DFT results

Compound; System; Theory; Remark; Result
otherwise H-terminated Si(001)-(2×1); reaction PH2C(CH3)3(g) → PH2* + C(CH3)3* (dissociative adsorption) at neighbouring atoms of two dimers in one row (bare Si and bare Si), 2.36 nm² supercell; r2SCAN+rVV10; -; "change in zero-point energy on adsorption, before reaction 0.04 eV; difference in zero-point energy between the product and the separated reactants (product minus reactants) -0.01 eV"
Ge(111), with one H on each top Ge atom; etch step (*Ge)3Ge• + BCl3(g) → (*Ge)3GeCl + BCl2(g) (the dangling bond taking Cl from BCl3), 1.25 nm² cell; r2SCAN+rVV10; a state is metallic, and so sensitive to the k-mesh; change in zero-point energy upon adsorption, before reaction 0 eV
β-ZrF4(-111); ligand transfer F* + CCl4 → Cl* + CFCl3, which hands Cl to a top Zr atom (originally bonded to 6 F), 1.80 nm² cell; r2SCAN+rVV10; -; "ZPVE correction to the adsorption energy before reaction 0.02 eV; zero-point contribution to the reaction energy with reactants and products both at infinite separation 0.02 eV"
clean AlN(000-1)-(2×2) with Al adatoms; "reaction PH3(g) → PH2* + H* (dissociative adsorption; PH2 goes to the Al adatom and H to the N rest atom) at an adatom and the nearest rest atom (bare Al and bare N), 1.00 nm² supercell"; r2SCAN+rVV10; -; "change in zero-point energy on adsorption, before reaction 0.07 eV; difference in zero-point energy between the product and the separated reactants (product minus reactants) 0.12 eV"